DFT results

| Formula | Symmetry | System | Theory | Remark | Result |
|---|---|---|---|---|---|
| the aqueous conversion of [Ga(HO2)3(H2O)2] (trigonal bipyramidal, singlet, ligand bound by 3 O, protonated at O ×3) to [Ga(HO2)2(H2O2)(OH)(H2O)] (trigonal bipyramidal, singlet, ligand bound by 2 O and 1 OH, protonated at O ×3 and coordinated O) | - | balanced by liquid water; ligand, in any protonation state: peroxide | ωB97M-V/SMD//B3LYP-D4 with no outer waters | not checked against measurements | standard-state Gibbs free energy change (25 °C) 4.1 kJ mol⁻¹ |
| aqueous conversion of [TeCl(OH)3(H2O)2] (distorted octahedral, singlet) to [TeCl(OH)3(H2O)] (square pyramidal, singlet) | - | mass-balanced with liquid-phase water | LC-ωPBE-D3(BJ)/SMD//B3LYP-D4 with no outer waters | not checked against measurements | standard-state Gibbs free energy change (25 °C) -12.1 kJ mol⁻¹ |
| hafnium lead carbide MAX phase | - | - | PBEsol + Boltzmann transport | the same calculation in r2SCAN missed its lab check | electrical resistivity due to phonon scattering at 673 K, current along a 28.3 μΩ·cm; electron-phonon resistivity at 673 K along [001] 103 μΩ·cm; ρ_ph,avg at 673 K (average over directions) 37.3 μΩ·cm |
| cyclo[CH2CH2CH2CH2CH](ads) → cyclo[CH2CH2CH2CHCH](ads) + H(ads) over Si-terminated CoSi2 (111) | - | - | harmonic transition-state theory on rev-vdW-DF2 | this method missed its lab check on barriers | log10 of the forward rate constant in s⁻¹ at 200 °C 3.2; log10 of the forward rate constant in s⁻¹ at 300 °C 4.9; log10 of the forward rate constant in s⁻¹ at 400 °C 6.2; common logarithm of the rate constant of the back reaction in s⁻¹ per site, at 300 °C and unit coverages 8.1 |
| W (110), bare | - | MoOCl4 adsorbed on a full inhibitor layer of acetic acid (bound by AcOH → C2H3O2* + ½ H2; 7.4 per nm²), less one molecule per cell,, 1.48 nm² periodic slab, gas held at 10 Pa | transition-state theory on r2SCAN+rVV10 | not checked against measurements; each molecule is taken to wait as the bound ion; the adsorbed precursor is ionized, so this holds only at about one per cell; with estimated vibrations | log10 θ_eq of the intact molecule at 400 °C, neglecting reactions 0.0 |
| ordered Hf0.5Zr0.5O2 | Pc, #7 | interstitial P diffusion, an ordered alloy, path: the lowest for long-range travel along one line, charge -1 | r2SCAN | a rival form or path lies close; not checked against measurements | migration volume (positive if pressure raises the barrier) 2.4 Å³; strain derivative of the migration barrier for biaxial strain in the (001) plane (tensile positive) -72 meV/%; strain coefficient of the migration energy under uniaxial tension along [100] -37 meV/% |
| Cl + Br system (two neutral atoms in free space) | - | lowest electronic state obtained, classical binary collision, repulsive part of the potential only, bromine on chlorine at rest, incident energy in the lab frame | scalar-relativistic r2SCAN | not checked against measurements | cross-section for nuclear stopping at an energy of 325 eV 538 eV Å²; cross-section for nuclear stopping at an energy of 976 eV 957 eV Å²; cross-section for nuclear stopping at an energy of 3254 eV 1540 eV Å²; cross-section for nuclear stopping at an energy of 9762 eV 2210 eV Å² |
| amorphous In-Ga-Zn-O (In:Ga:Zn = 1:3:2) | - | O atom (neighbours Ga at 1.83 Å (which has 4 O), Ga at 1.94 Å (5 O), In at 2.17 Å (5 O); 3.33 Å from the defect) at an O vacancy (charge +1; the missing O was bonded to 2 In and 2 Zn; nearest metals In at 1.9 Å, In at 2.3 Å, Zn at 2.3 Å, Zn at 2.4 Å and Zn at 3.4 Å) | LAK on r2SCAN geometries | a learned potential made the glass; this form is never the stable one in HSE06 | s-like net spin within the atom's PAW radius 0.005 electrons; p-electron spin moment of the atom within its PAW sphere 0.044 electrons |